First-principles data

[r2SCAN] wurtzite AlN with Ca on 16.7% of the cation sites and Zr on 16.7% of the cation sites, (0001) film at +3% biaxial strain, one quasi-random Al32Ca8Zr8N48 cell, lowest unconstrained path found for polarization reversal in 48 formula units (remark: not checked against measurements): polarisation switching barrier = 34.3 meV per formula unit